Computed values

1. amorphous In-Ga oxide (In:Ga = 1:1), O atom (bonded to 3 In and 1 Ga at 2.12 to 2.22 Å), defect-free, quenched sample 2: HSE06 on r²SCAN geometries (remark: such values missed their lab check; a learned potential made the glass) ¹⁷O C_Q 3.25 MHz
2. electron-induced loss of a singly charged oxygen cation from gas-phase CuO2 leaving neutral CuO and 2 free electrons: CCSD(T)//ωB97X-D3(BJ) (remark: not checked against measurements; a ground state's spin is unsure) 0 K thermochemical limit for the reaction 15.96 eV
3. transition state of the gas-phase reaction Ru(chd)(CO)2 + Si(OH)(CH3)(OSiH3)2 → RuH(OSi(CH3)(OSiH3)2)(chd)(CO)2, singlet path; second reactant: a molecular model of a silanol beside a methyl; surface modeled: a low-k organosilicate; chd: 1,3-cyclohexadiene: ωB97X-D3(BJ) imag. freq. (abs. value) 1154 1/cm, net Hirshfeld charge on the first reactant moiety 0.33 e
4. single WS2 sheet placed on a single polar sheet of CuGaP2Se6, 2×2/1×1 stacking, polar layer strained to match, polarization pointing toward WS2 on its Cu side: r²SCAN+rVV10 (remark: not checked against measurements) conduction band offset of WS2 relative to the polar layer 0.433 eV, energy of the WS2 conduction band bottom minus the vacuum energy under the polar layer -4.289 eV
5. rhodium (111) surface, bare before adsorption, with 12.1 × 10¹⁴ H atoms/cm² adsorbed, reaction H(g) → H(surface), 0.75 nm² surface cell: r²SCAN+rVV10 (remark: this method missed its lab check; its electronic state is in doubt; r2SCAN+rVV10's magnetism here may be an artefact) mean reaction energy between zero coverage and this coverage -2.94 eV
6. gas-phase reaction GeH3(NEtMe) → GeH2 + HNEtMe: PBE0-D3(BJ) size of the imaginary frequency along the reaction coordinate at the transition state 1473 1/cm, Ge-H distance of the breaking bond at the TS 1.613 Å, Ge-N distance of the breaking bond at the TS 1.993 Å, forming N-H bond length in the transition state 1.505 Å
7. hydroxylated monoclinic HfO2(-111), with 2.3 terminal OH and 2.3 bridging OH per nm², surface O atom (bonded to 3 Hf, and to Mo of the adsorbate; 1.5 Å below the adsorbate-free surface's top heavy atom) beside the adsorbed product of the step O-MoO2Cl* + H2O → O-MoO2(OH)* + HCl (earlier: MoO2Cl2 binds at O-H and loses Cl as HCl), coverage 0.76 per nm²: r²SCAN+rVV10 (remark: the product may have lower forms) O-Hf bond length (min) 2.17 Å, O-Hf bond length (max) 2.23 Å, O–Mo(ads) bond length 2.15 Å
8. (2×2)-O_hcp/Ru(0001) at θ_O = 0.25, C atom (in C8H13Pt; bonded to 3 H and Pt; one of 2 alike) of the adsorbed product of the step Pt(MeCp)Me3 → Pt(MeCp)Me2* + Me*, 0.99 nm⁻² coverage: RPBE ΔSCF on r²SCAN+rVV10 geometries (remark: not checked against measurements; the product may have lower forms) ΔBE(C 1s) vs. C bonded to 3 H and Pt in MeCpPtMe3(g), after adding the work function Φ of the adsorbate-free surface -0.59 eV
9. an isolated pair of neutral Na and Ag atoms, lowest electronic state found, classical scattering by the repulsive part of the potential, Ag striking Na at rest, by laboratory energy: scalar-relativistic r²SCAN (remark: not checked against measurements) stopping cross section due to elastic nuclear collisions at 569 eV 580 eV Å², stopping cross section due to elastic nuclear collisions at 1708 eV 1020 eV Å², stopping cross section due to elastic nuclear collisions at 5692 eV 1680 eV Å², stopping cross section due to elastic nuclear collisions at 17076 eV 2380 eV Å²
10. ScPt2In in Fm-3m, cell and coordinates from the r²SCAN meta-GGA: r²SCAN + spin-orbit coupling + Boltzmann transport with a constant relaxation time (remark: the same calculation in r2SCAN missed its lab check on Hall coefficients for a constant mean free path; the lattice has imaginary phonons at 295 K in one or more functionals) initial slope dρ_H/dB of the ordinary Hall resistivity at 295 K (negative if electron-like) 0.338 ×10⁻¹⁰ m³/C
11. hydroxylated monoclinic ZrO2(-111), with 4.5 bridging OH per nm², reaction SiMe2(NMe2)2 → SiMe2(NMe2)* + NMe2* (SiMe2(NMe2)2 = bis(dimethylamino)dimethylsilane), 1.33 nm² cell, gas at 10 Pa: transition-state theory on r²SCAN+rVV10 (remark: this method missed its lab check on sticking probabilities; a lower path may exist; includes a rearrangement of the surface; with estimated vibrations) base-10 logarithm of the Arrhenius A factor for reaction from the adsorbed precursor state in s⁻¹ at 250 °C 13.6, decadic logarithm of the rate coefficient in s⁻¹ for reaction out of the adsorbed state at 250 °C -3.0
12. amorphous InZnO_x (In/Zn = 1/5), O atom (bonded to 4 Zn; 3.19 Å from the defect) at interstitial H (charge -1; as H on metal; nearest metals Zn at 1.7 Å, Zn at 1.9 Å, Zn at 2.3 Å, Zn at 2.6 Å and Zn at 3.1 Å): LAK on r²SCAN geometries (remark: such values missed their lab check; a learned potential made the glass; usually not the lowest form at this charge) ¹⁷O C_Q -1.91 MHz
13. C2H6* → 2 CH3* on Ir(211): optB88-vdW//rev-vdW-DF2 (remark: the same calculation in rev-vdW-DF2 missed its lab check) reaction barrier measured from the adsorbed reactant 1.45 eV, E_a,app (from the gas-phase reactant) 1.06 eV
14. amorphous phase of In-Ga-Zn-O with 1:1:2 cation stoichiometry, O atom (bonded to 1 In and 2 Ga; 3.03 Å from the defect) at an O vacancy holding two H (charge 0; as two H on metals; the missing O was bonded to 1 In, 1 Ga and 2 Zn; nearest metals In at 1.9 Å, Zn at 2.4 Å, Zn at 2.4 Å, Ga at 2.7 Å and Zn at 3.4 Å): HSE06 on r²SCAN geometries (remark: such values missed their lab check; a learned potential made the glass; includes a lasting rearrangement of the glass) ¹⁷O C_Q 5.99 MHz
15. β-Si3N4 in P63/m, Sb-for-Si substitution (Sb(Si)), net magnetization 1 μB (q = 0), 0 μB (q = -1), metastable geometry for q = -1: r2SCAN (remark: one charge is never the lowest (negative U)) ΔQ in the one-dimensional configuration coordinate diagram (0/-1) 2.65 amu^½ Å, maximum ionic displacement between the 0 and -1 charge states 0.33 Å
16. gas-phase DEA reaction BHFCl + e⁻ → BHF⁻ + Cl: r²SCAN-D4//ωB97X-D3(BJ) (remark: not checked against measurements) 0 K thermochemical limit for the reaction 5.10 eV
17. gas-phase dissociative electron attachment e⁻ + P(OEt) → P⁻ + OEt: CCSD(T)//ωB97X-D3(BJ) (remark: not checked against measurements; a structure keeps a stray imaginary mode) 0 K thermochemical limit for the reaction 2.53 eV
18. Si(100)-(2×1), with one F on each dimer atom, etch step F2(g) → F (on a further Si and a further Si) + F (on the site's own Si), with the surface's Si-Si parted (the first reaction of F2 near the Si-Si back bond of (*Ge)(*Si)SiF2; once the site has reacted with 1 F2; Ge in place of one of the site's Si neighbours), 1.18 nm² cell: r²SCAN+rVV10 (remark: not checked against measurements) energy change on adsorption of the intact reactant (negative if bound) -0.19 eV, E_rxn (product minus isolated reactants) -6.11 eV
19. the reaction AlH3(N(CH3)3)* → AlH3* + N(CH3)3* on Al-terminated θ-CuAl2(001) precovered with 15.7 Al per nm², 1.46 nm² cell: harmonic transition-state theory on rev-vdW-DF2 (remark: this method missed its lab check on clean surfaces' barriers; the barrier may be too high, as the path starts above the reactants' lowest state; only an estimate, as no saddle converged; may be too fast, as any rise to the separated fragments isn't counted) log10 k_f(200 °C) in s⁻¹ 5.2, log10 k_f(300 °C) in s⁻¹ 6.5, log10 k_f(400 °C) in s⁻¹ 7.5, common logarithm of the reaction probability per molecule striking the surface from the gas at 300 °C -1.2
20. W(110) (clean surface), reaction [C5H14NSi]* + SiH(NMe2)3 → NMe2* + [C5H14NSi]SiH(NMe2)2* (SiH(NMe2)3 = tris(dimethylamino)silane) at a full inhibitor layer of (dimethylamino)trimethylsilane (bound by SiMe3(NMe2) → SiC5H14N* + ½ H2; 2.0 per nm²), 1.48 nm² surface unit cell, gas-phase pressure of 10 Pa: transition-state theory on rev-vdW-DF2//r²SCAN+rVV10 (remark: not checked against measurements; from a constrained structure, not a true saddle; with estimated vibrations) decadic logarithm of the rate coefficient in s⁻¹ for reaction out of the adsorbed state at 250 °C -29.0
21. gas-phase dissociative ionization e⁻ + VO(OMe)2 → VO(OMe)⁺ + OCH3 + 2 e⁻: CCSD(T)//ωB97X-D3(BJ) (remark: not checked against measurements; some of this molecule's thresholds have a large triples correction) 0 K thermochemical limit for the reaction 12.11 eV
22. Ge + Sr system (two neutral atoms in free space), lowest state found, positive when the dipole vector (− to +) points toward Sr: scalar-relativistic r²SCAN net electric dipole at a pair distance of 1.3 Å 6.31 D, net electric dipole at a pair distance of 1.4 Å 6.55 D, net electric dipole at a pair distance of 1.5 Å 6.80 D, net electric dipole at a pair distance of 1.6 Å 7.05 D, net electric dipole at a pair distance of 1.8 Å 7.62 D, net electric dipole at a pair distance of 2 Å 8.35 D
23. Si–N bond-breaking reaction of Si(NH2)3-N(SiH3)2 (a cluster representing silicon nitride) with F⁻ and NH4⁺ in water, microsolvated by 3 additional H2O, c(preassociated etchant) = 1 mol/L, associative path: r²SCAN-D4/SMD//B3LYP-D4 (remark: this method missed its lab check; probably overstates the barrier, as another protonated group would leave first; ωB97M-V's Si-N barriers are far below those from measured etch rates) largest free energy barrier at 25 °C measured from the reactants or any preceding minimum 61.8 kJ mol⁻¹, decadic logarithm of the Eyring–Polanyi rate per bond in s⁻¹ at 25 °C with the pre-formed etchant complex at 1 mol dm⁻³ 2.0
24. gas-phase reaction SiF2Cl2 → SiFCl2 + F: a collision-limit estimate on CCSD(T)//PBE0-D3(BJ) (remark: not checked against measurements) log10 k_∞ (s⁻¹), upper bound, 200 °C -55.0, log10 k_∞ (s⁻¹), upper bound, 300 °C -42.3, log10 k_∞ (s⁻¹), upper bound, 400 °C -33.4